Q: What does GAM give for Sn substituting for Al (next to 2 P and 2 Sb) in Al3PAsSb in C2221 (1 in 12)?
A: The ΔE_sub is 0.5 eV.

Task: estimate the r2SCAN-L result for Bi substituting for Sb in NiAs-type CoSb in P63/mmc (1 in 16) (remark: doubtful: it includes the strain energy of another functional's geometry).
Answer: ΔE_sub 0.8 eV

Q: What does PET-OMat-S (machine-learned potential) give for Zn at the Fe position (Zn_Fe) in V3Fe in Pm-3n (1 in 8)?
A: The ΔE_sub is 0.7 eV.

Q: What does vdW-DF2 give for Zr at the Y position (ZrY) in YCu3Al2 in Cmcm (1 in 4) (remark: doubtful: it includes the strain energy of another functional's geometry)?
A: The ΔE_sub is 0.9 eV.

Q: What does PET-MAD-S 1.6 (machine-learned potential) give for Ir at the Pt position (IrPt) in Y4PtAl3 in Pmm2 (1 in 4)?
A: The ΔE_sub is 0.9 eV.

Task: estimate the DFT (LDA) result for P at the Te position (PTe) (3-fold site) in Chevrel-phase Mo3Te4 (1 in 16).
Answer: ΔE_sub 0.8 eV

Task: estimate the MACE-MPA-0 (machine-learned potential) result for Se substituting for O (4-fold site) in LuTaO4 in P2/c (1 in 16).
Answer: ΔE_sub 5.7 eV

Q: What does DFT-PBEsol give for Zn at the In position (ZnIn) (site 1 of 2) in In2Al4N3P3 in P1 (1 in 4)?
A: The ΔE_sub is -1.4 eV.

Q: What does DFT-r2SCAN give for Pb at the Sb position (PbSb) in Zr6PtSb2 in P31m (1 in 12)?
A: The ΔE_sub is 1.3 eV.

Task: estimate the DFT (LDA) result for S substituting for P in BaIr8P4 in P-1 (1 in 8) (remark: doubtful: it includes the strain energy of another functional's geometry).
Answer: ΔE_sub 0.9 eV

Q: What does DFT (LDA) give for Hf at the Zr position (HfZr) in orthorhombic PbZrO3 (1 in 8) (remark: doubtful: it includes the strain energy of another functional's geometry)?
A: The ΔE_sub is -0.4 eV.

Task: estimate the MS0 result for Si substituting for As (site 1 of 4) in In5AlN2As4 in P3m1 (1 in 12) (remark: doubtful: it includes the strain energy of another functional's geometry).
Answer: ΔE_sub 1.6 eV

Task: estimate the r2SCAN+rVV10 result for Ni at the Pt position (NiPt) (site 1 of 4) in Ti2Pt9Ge in P4/mmm (1 in 18).
Answer: ΔE_sub 0.1 eV

Task: estimate the DFT-r2SCAN result for Cd at the Ag position (CdAg) in La4Au3Ag in Pm (1 in 4).
Answer: ΔE_sub 0.1 eV

Task: estimate the LAK result for Br at the O position (BrO) in beta-PbO2 (1 in 16) (remark: doubtful: it includes the strain energy of another functional's geometry).
Answer: ΔE_sub 1.6 eV

Task: estimate the BLYP result for La substituting for Sc (next to 8 Al) in Sc4AgAl3 in Pmmm (1 in 16) (remark: doubtful: it includes the strain energy of another functional's geometry).
Answer: ΔE_sub 0.7 eV

Task: estimate the DFT-r2SCAN result for Ni at the Al position (NiAl) (site 1 of 3) in MnAl6 in Cmcm (1 in 24).
Answer: ΔE_sub -0.2 eV

Q: What does GAM give for O at the C position (OC) (site 4 of 5) in W2Mo2CrC5 in Amm2 (1 in 25) (remark: doubtful: it includes the strain energy of another functional's geometry)?
A: The ΔE_sub is -1.6 eV.

Task: estimate the r2SCAN+rVV10 result for Mg substituting for In (site 2 of 2) in ScIn2GaN4 in R3m (1 in 8).
Answer: ΔE_sub -1.0 eV

Task: estimate the optB86b-vdW result for Ga at the Pt position (GaPt) in pyrochlore Bi2Pt2O7 (1 in 8) (remark: doubtful: it includes the strain energy of another functional's geometry).
Answer: ΔE_sub -3.1 eV

Task: estimate the r2SCAN+rVV10 result for Si at the C position (SiC) in MgLa2CoC in P4/mmm (1 in 6).
Answer: ΔE_sub 0.4 eV

Q: What does BLYP give for Sb at the Ir position (SbIr) in ZnIrF6 in R-3 (1 in 4) (remark: doubtful: it includes the strain energy of another functional's geometry)?
A: The ΔE_sub is -1.9 eV.

Task: estimate the N12 result for Hf at the Ta position (HfTa) (site 2 of 2) in Ta4TiC5 in R-3m (1 in 16) (remark: doubtful: it includes the strain energy of another functional's geometry).
Answer: ΔE_sub -0.7 eV

Q: What does DFT-PBEsol give for As at the Ge position (AsGe) (site 2 of 4) in Sn3Ge4 in R-3m (1 in 24) (remark: doubtful: it relaxed to a cell whose proportions differ from the given one's by over 8%)?
A: The ΔE_sub is 0.2 eV.